First-principles data

r²SCAN + T-matrix and Boltzmann transport predicts that a C interstitial defect in monoclinic hafnium oxide (P2₁/c, no. 14) (defect conc. 1E20/cm³, charge 0) (remark: this method missed its lab check; the host's anharmonic force constants fit less well than usual; its structure depends on the supercell's size) has a mean phonon-defect scattering rate (1.5 THz) of 2.3 ns⁻¹, a mean phonon-defect scattering rate (2 THz) of 6.6 ns⁻¹, a mean phonon-defect scattering rate (3 THz) of 41 ns⁻¹, a mean phonon-defect scattering rate (4 THz) of 65 ns⁻¹, a mean phonon-defect scattering rate (6 THz) of 97 ns⁻¹ and a mean phonon-defect scattering rate (8 THz) of 110 ns⁻¹.
PBEsol (partly with r²SCAN force constants) + T-matrix and Boltzmann transport gives P-site H in zincblende boron phosphide (F4̄3m, no. 216) (q = -1, spin 1/2, with off-center relaxation of H, defects at 1×10²⁶ m⁻³, phonon-electron scattering omitted) (remark: the same calculation in r2SCAN missed its lab check on dopants that give free carriers; leaves out scattering by the defect's spin or reorientation; from a small supercell, whose images affect the defect strongly) a mean phonon-defect scattering rate (1.5 THz) of 0.55 ns⁻¹, a mean phonon-defect scattering rate (2 THz) of 1.9 ns⁻¹, a mean phonon-defect scattering rate (3 THz) of 13 ns⁻¹, a mean phonon-defect scattering rate (4 THz) of 69 ns⁻¹, a mean phonon-defect scattering rate (6 THz) of 190 ns⁻¹ and a mean phonon-defect scattering rate (8 THz) of 150 ns⁻¹.
r²SCAN + T-matrix and Boltzmann transport gives Zn-site Hf in ZnInGaO₄ (indium gallium zinc oxide) (R3m, no. 160) (ordered approximant, net defect charge +2 e, 1×10²⁶ defects/m³, e-ph scattering omitted) (remark: this method missed its lab check on dopants that give free carriers; the defect's scattering is probably a little low; the real, disordered material conducts heat much less well) a mean phonon-defect scattering rate (1.5 THz) of 3.8 ns⁻¹.
PBEsol (partly with r²SCAN force constants) + T-matrix and Boltzmann transport gives In-site Be in bixbyite indium oxide (Ia3̄, no. 206) (In site with C2 symmetry, +3 charge state, Be off-center, free-carrier scattering neglected, defect concentration 1×10²⁰ cm⁻³) (remark: the same calculation in r2SCAN missed its lab check on dopants that give free carriers; the defect's scattering is probably a little low) a mean phonon-defect scattering rate (0.5 THz) of 0.17 ns⁻¹, a mean phonon-defect scattering rate (1 THz) of 2.7 ns⁻¹, a mean phonon-defect scattering rate (1.5 THz) of 13 ns⁻¹, a mean phonon-defect scattering rate (2 THz) of 57 ns⁻¹, a mean phonon-defect scattering rate (3 THz) of 130 ns⁻¹ and a mean phonon-defect scattering rate (4 THz) of 130 ns⁻¹.
PBEsol (partly with r²SCAN force constants) + T-matrix and Boltzmann transport predicts that Zn-site Au in ZnO (zinc oxide) (off-centre Au configuration, q = +1, n_def = 1 × 10^20 cm^-3, phonon–electron scattering omitted) (remark: the same calculation in r2SCAN missed its lab check on dopants that give free carriers; the defect's scattering is probably a little low; sensitive to a small gap between the defect's levels) has a mean phonon-defect scattering rate (1.5 THz) of 21 ns⁻¹, a mean phonon-defect scattering rate (2 THz) of 120 ns⁻¹, a mean phonon-defect scattering rate (3 THz) of 52 ns⁻¹ and a mean phonon-defect scattering rate (4 THz) of 51 ns⁻¹.
HSE06 (partly with r²SCAN force constants) + T-matrix and Boltzmann transport gives Se on C's site in C (Fd-3m) (charge +1, 1 unpaired electron, no free-carrier scattering, 1e20 defects/cm³) (remark: the same calculation in r2SCAN missed its lab check on dopants that give free carriers; leaves out scattering by the defect's spin or reorientation; from a small supercell, whose images affect the defect strongly) a mean phonon-defect scattering rate (4 THz) of 9.2 ns⁻¹, a mean phonon-defect scattering rate (6 THz) of 440 ns⁻¹, a mean phonon-defect scattering rate (8 THz) of 440 ns⁻¹, a mean phonon-defect scattering rate (12 THz) of 250 ns⁻¹, a mean phonon-defect scattering rate (16 THz) of 170 ns⁻¹ and a mean phonon-defect scattering rate (24 THz) of 130 ns⁻¹.
PBEsol (partly with r²SCAN force constants) + T-matrix and Boltzmann transport gives Ga-site Au in GaAs (gallium arsenide) (neutral defect with 2 unpaired electrons, concentration 1 × 10²⁰ cm⁻³) (remark: the same calculation in r2SCAN missed its lab check; leaves out scattering by the defect's spin or reorientation; rough, as its electronic state depends on the k-points) a mean phonon-defect scattering rate (0.5 THz) of 0.43 ns⁻¹, a mean phonon-defect scattering rate (1 THz) of 24 ns⁻¹, a mean phonon-defect scattering rate (1.5 THz) of 140 ns⁻¹, a mean phonon-defect scattering rate (2 THz) of 64 ns⁻¹, a mean phonon-defect scattering rate (3 THz) of 54 ns⁻¹ and a mean phonon-defect scattering rate (4 THz) of 60 ns⁻¹.
PBEsol (partly with r²SCAN force constants) + T-matrix and Boltzmann transport gives C-site Ta in 4H-silicon carbide (4H polytype, C k site, charge state +2, 1 unpaired electron, Ta relaxed off-site, free-carrier scattering neglected, defect concentration 1×10²⁰ cm⁻³) (remark: the same calculation in r2SCAN missed its lab check on dopants that give free carriers; the defect's scattering is probably a little low; leaves out scattering by the defect's spin or reorientation; from a small supercell, whose images affect the defect strongly) a mean phonon-defect scattering rate (2 THz) of 11 ns⁻¹, a mean phonon-defect scattering rate (3 THz) of 530 ns⁻¹, a mean phonon-defect scattering rate (4 THz) of 250 ns⁻¹, a mean phonon-defect scattering rate (6 THz) of 130 ns⁻¹, a mean phonon-defect scattering rate (8 THz) of 210 ns⁻¹ and a mean phonon-defect scattering rate (12 THz) of 240 ns⁻¹.
PBEsol (partly with r²SCAN force constants) + T-matrix and Boltzmann transport gives Al-site Ni in AlN (aluminum nitride) (1 × 10^20 defects per cm^3, each with charge -1 and 2 unpaired electrons, no phonon scattering by free carriers) (remark: the same calculation in r2SCAN missed its lab check on dopants that give free carriers; the defect's scattering is probably a little low; leaves out scattering by the defect's spin or reorientation; from a small supercell, whose images affect the defect strongly; sensitive to a small gap between the defect's levels) a mean phonon-defect scattering rate (2 THz) of 2.4 ns⁻¹, a mean phonon-defect scattering rate (3 THz) of 42 ns⁻¹, a mean phonon-defect scattering rate (4 THz) of 200 ns⁻¹, a mean phonon-defect scattering rate (6 THz) of 110 ns⁻¹, a mean phonon-defect scattering rate (8 THz) of 100 ns⁻¹ and a mean phonon-defect scattering rate (12 THz) of 100 ns⁻¹.
HSE06 (partly with r²SCAN force constants) + T-matrix and Boltzmann transport predicts that a C interstitial defect in cubic boron nitride (q = -1, S = 1/2, n_def = 1 × 10²⁰ cm⁻³, no scattering by free electrons or holes) (remark: the same calculation in r2SCAN missed its lab check on dopants that give free carriers; the defect's scattering is probably a little low; leaves out scattering by the defect's spin or reorientation; from a small supercell, whose images affect the defect strongly) has a mean phonon-defect scattering rate (3 THz) of 0.29 ns⁻¹, a mean phonon-defect scattering rate (4 THz) of 1.1 ns⁻¹, a mean phonon-defect scattering rate (6 THz) of 9.6 ns⁻¹, a mean phonon-defect scattering rate (8 THz) of 180 ns⁻¹, a mean phonon-defect scattering rate (12 THz) of 130 ns⁻¹ and a mean phonon-defect scattering rate (16 THz) of 130 ns⁻¹.
PBEsol (partly with r²SCAN force constants) + T-matrix and Boltzmann transport gives V on Mg's site in MgO (Fm-3m) (charge +1, 2 unpaired electrons, no free-carrier scattering, 1e20 defects/cm³) (remark: the same calculation in r2SCAN missed its lab check on dopants that give free carriers; the defect's scattering is probably a little low; leaves out scattering by the defect's spin or reorientation; sensitive to a small gap between the defect's levels) a mean phonon-defect scattering rate (2 THz) of 0.15 ns⁻¹, a mean phonon-defect scattering rate (3 THz) of 0.74 ns⁻¹, a mean phonon-defect scattering rate (4 THz) of 2.8 ns⁻¹, a mean phonon-defect scattering rate (6 THz) of 41 ns⁻¹, a mean phonon-defect scattering rate (8 THz) of 56 ns⁻¹ and a mean phonon-defect scattering rate (12 THz) of 90 ns⁻¹.
PBEsol (partly with r²SCAN force constants) + T-matrix and Boltzmann transport predicts that a Co interstitial defect in corundum (alumina) (1 × 10^20 defects per cm^3, each with charge +1 and 2 unpaired electrons, no phonon scattering by free carriers) (remark: the same calculation in r2SCAN missed its lab check on dopants that give free carriers; the defect's scattering is probably a little low; leaves out scattering by the defect's spin or reorientation) has a mean phonon-defect scattering rate (2 THz) of 1.3 ns⁻¹, a mean phonon-defect scattering rate (3 THz) of 8.0 ns⁻¹, a mean phonon-defect scattering rate (4 THz) of 42 ns⁻¹, a mean phonon-defect scattering rate (6 THz) of 150 ns⁻¹, a mean phonon-defect scattering rate (8 THz) of 130 ns⁻¹ and a mean phonon-defect scattering rate (12 THz) of 150 ns⁻¹.
HSE06 (partly with r²SCAN force constants) + T-matrix and Boltzmann transport gives Ga-site Mn in α-gallium oxide (1 × 10^20 defects per cm^3, each with charge +1 and 3 unpaired electrons, no phonon scattering by free carriers) (remark: the same calculation in r2SCAN missed its lab check on dopants that give free carriers; the defect's scattering is probably a little low; leaves out scattering by the defect's spin or reorientation) a mean phonon-defect scattering rate (1.5 THz) of 0.36 ns⁻¹, a mean phonon-defect scattering rate (2 THz) of 1.4 ns⁻¹, a mean phonon-defect scattering rate (3 THz) of 12 ns⁻¹, a mean phonon-defect scattering rate (4 THz) of 39 ns⁻¹, a mean phonon-defect scattering rate (6 THz) of 33 ns⁻¹ and a mean phonon-defect scattering rate (8 THz) of 58 ns⁻¹.
HSE06 (partly with r²SCAN force constants) + T-matrix and Boltzmann transport gives Zn-site Mg in ZnTe (zinc telluride) (defect conc. 1E20/cm³, charge 0) (remark: the same calculation in r2SCAN missed its lab check; the change in the bonds probably reaches beyond the atoms calculated) a mean phonon-defect scattering rate (0.5 THz) of 0.031 ns⁻¹, a mean phonon-defect scattering rate (1 THz) of 0.85 ns⁻¹, a mean phonon-defect scattering rate (1.5 THz) of 8.4 ns⁻¹ and a mean phonon-defect scattering rate (2 THz) of 6.7 ns⁻¹.
PBEsol (partly with r²SCAN force constants) + T-matrix and Boltzmann transport gives an As interstitial defect in GaP (gallium phosphide) (1E20 defects/cc, defect charge -1, free-carrier scattering off) (remark: the same calculation in r2SCAN missed its lab check on dopants that give free carriers; the defect's scattering is probably a little low; from a small supercell, whose images affect the defect strongly) a mean phonon-defect scattering rate (0.5 THz) of 0.26 ns⁻¹, a mean phonon-defect scattering rate (1 THz) of 11 ns⁻¹, a mean phonon-defect scattering rate (1.5 THz) of 190 ns⁻¹, a mean phonon-defect scattering rate (2 THz) of 150 ns⁻¹ and a mean phonon-defect scattering rate (3 THz) of 91 ns⁻¹.